Simulation summary

| crystal | space group | case | functional | remark | result |
|---|---|---|---|---|---|
| F on O's site in amorphous In-Ga-Zn oxide (In:Ga:Zn = 2:3:1) | - | at an O site originally bonded to Ga at 1.95 Å, Ga at 2.12 Å, In at 2.13 Å, In at 2.30 Å | DD-PBE0 | a learned potential made the glass; not checked against measurements; one site in one model | (−/+) defect level below the bottom of the conduction band -0.07 eV |
| Si44O66 model of amorphous SiOₓ with x = 1.5 | - | reaction Si-O + HF → Si-F + H-O of one molecule with one Si-O bond, at one 1.66 Å bond picked for a low transition state, with the attacked Si bonded to 3 O and 1 Si, and the leaving O to 2 Si at an angle of 121° to the bond, with the molecule beside it, before it reacts | r2SCAN+rVV10 | the glass is a bond-switching model | distance between the attacked Si and the leaving O 1.69 Å; distance between the attacked Si and the F of the molecule 3.16 Å; d(F_molecule–H_transferred) 0.95 Å; O···H distance (leaving atom to transferred atom) 1.73 Å |
| amorphous InGaZnO4 of low density (4.75 g/cm³) | - | O atom (bonded to 1 Ga and 2 Zn; 3.96 Å from the defect) at an O vacancy holding one H (charge +1; as H on metal; the missing O was bonded to 2 Ga and 1 Zn; nearest metals Zn at 2.0 Å, Ga at 2.5 Å, Ga at 3.3 Å, In at 3.6 Å and In at 3.7 Å) | r²SCAN | such values missed their lab check; a learned potential made the glass; includes a lasting rearrangement of the glass | oxygen-17 quadrupolar coupling C_Q 4.92 MHz; asymmetry parameter of the nuclear quadrupole interaction 0.83 |
| reaction Ir(cyclo[C(CHCH3)CHCHCHCH])(cod)* → Ir(cod)* + cyclo[C(CHCH3)CHCHCHCH]* on Al/Ir-terminated IrAl(110) | - | cod: 1,5-cyclooctadiene | rev-vdW-DF2 | - | d(Ir–C) at the transition state for the bond being cleaved 2.79 Å; magnitude of the TS imaginary frequency with the slab atoms held fixed 27 cm⁻¹; net charge on the adsorbate at the saddle point (Bader partitioning) -1.22 e; ZPE correction to Ea,fwd -0.04 eV |
| gaseous YMe3 | - | - | PBE0-D3(BJ) | - | dipole moment 3.74 D; energy of the highest occupied molecular orbital -6.37 eV; computed HOMO/LUMO gap, ΔEH-L 4.61 eV; zero-point vibrational energy 259.4 kJ mol⁻¹; S°(298 K) 398 J/(mol K); harmonic frequency of the mode with the highest IR intensity 487 cm⁻¹ |
| non-crystalline In–Ga–Zn oxide with [In]:[Ga]:[Zn] = 1:1:4 | - | O atom (bonded to 1 In and 3 Zn at 1.94 to 2.13 Å), quenched sample no. 1, free of defects | HSE06 on r2SCAN geometries | such values missed their lab check; a learned potential made the glass | oxygen-17 quadrupolar coupling C_Q 3.84 MHz |
| reaction 3 [Al(N(CH3)2)3]2(g) + Ru(CO)4(g) → RuAl6(s) + 9 HN(CH3)2(g) + 9 CH3NCH2(g) + 4 CO(g) | - | - | rev-vdW-DF2 | this method missed its lab check, putting depositions too far uphill | reaction energy (electronic) 20.59 eV; reaction Gibbs energy at 200 °C with all gaseous species at partial pressures of 1 bar 5.13 eV; reaction Gibbs energy at 300 °C with all gaseous species at partial pressures of 1 bar 2.17 eV; reaction Gibbs energy at 400 °C with all gaseous species at partial pressures of 1 bar -0.76 eV |
| ordered Hf0.5Zr0.5O2 | Pc | Al_{Hf} center, polar orthorhombic phase, Hf and Zr in alternate (001) planes, charge +1, spin 1, about C1 symmetry, nucleus: O with 2 Hf at 2.09 to 2.19 Å, 1 Zr at 2.23 Å and 1 O at 2.26 Å, 4.97 Å from the atom with the most spin | r2SCAN on HSE06 geometries | a lower, rearranged state exists; in a test radical the isotropic part was over 25% off the all-electron value | a_iso(¹⁷O) -35.6 MHz; ¹⁷O axial hyperfine parameter b with A∥ = a + 2b -28.4 MHz |
| the reaction SiCl2F* → SiClF* + Cl* on Si-terminated tetragonal MoSi2(112) | - | - | harmonic transition-state theory on optB88-vdW//rev-vdW-DF2 | the same calculation in rev-vdW-DF2 missed its lab check on barriers; the saddle has no imaginary mode on a rigid slab | log10(k1/s⁻¹), forward step, T = 200 °C 9.6; log10(k1/s⁻¹), forward step, T = 300 °C 10.1; log10(k1/s⁻¹), forward step, T = 400 °C 10.4; base-10 logarithm of the per-site reverse rate constant in s⁻¹ at 300 °C and unit coverages 8.5 |
| zinc-blende Ge0.5Si0.5 | F-43m | N_{Ge} center, ordered model, charge state 0, 1 unpaired spin, off-center N after relaxation, defect density 1e20 cm^-3 | r2SCAN + T-matrix and Boltzmann transport | this method missed its lab check; leaves out scattering by the defect's spin or reorientation; the real, disordered material conducts heat much less well | lattice thermal conductivity at 300 K with a boundary scattering length of 20 nm 7.16 W m-1 K-1; lattice thermal conductivity at 300 K with a boundary scattering length of 100 nm 13.9 W m-1 K-1; lattice thermal conductivity at 300 K with a boundary scattering length of 1000 nm 25.7 W m-1 K-1 |
| the gas-phase dissociation InI⁻ → In⁻ + I | - | - | ωB97M-V//ωB97X-D3(BJ) | not checked against measurements; an atom's spin-orbit lowering may be too small | 0 K dissociation energy 3.55 eV |
| one Zn atom on defect-free freestanding single-layer 1T-HfS2 | - | - | r2SCAN+rVV10 | not checked against measurements; may not be converged | cross-layer diffusion barrier starting at the landing site 3.42 eV |
| dissociative electron ionisation of an isolated TiF4(OH2) molecule into TiF3(OH2)⁺, atomic fluorine and 2 outgoing electrons | - | - | PBE0-D3(BJ)//ωB97X-D3(BJ) | not checked against measurements | thermodynamic threshold (T = 0 K) 12.82 eV |
| clean tungsten (110) surface | - | reaction WF5* → WF4* + F* (further dissociation; following WF6 → WF5* + F*; the grafted W is bonded to four W of the surface), cell cross-section 1.13 nm² parallel to the surface | transition-state theory on r2SCAN+rVV10 | not checked against measurements | log10 of the rate coefficient for crossing the barrier, in s⁻¹, at 100 °C 8.6; log10 of the rate coefficient for crossing the barrier, in s⁻¹, at 200 °C 9.3; log10 of the rate coefficient for crossing the barrier, in s⁻¹, at 300 °C 9.8; log10 of the rate coefficient for crossing the barrier, in s⁻¹, at 400 °C 10.2 |
| gas-phase reaction [In(NEt2)3]2 → 2 In(NEt2)3 | - | - | PBE0-D3(BJ) | not checked against measurements | ΔH_298K of dissociation 172.3 kJ mol⁻¹; entropy of reaction at 298 K and 1 bar 275 J/(mol K) |
| wurtzite Al0.75Sc0.25N with 4.17% Zn and 4.17% Si on the cation sublattice | - | stress-free, Al32Sc12Si2Zn2N48 SQS supercell, one configuration | PBEsol | - | static dielectric constant in the c-plane, strain-clamped 9.81; c-axis static dielectric constant, strain-clamped 13.07 |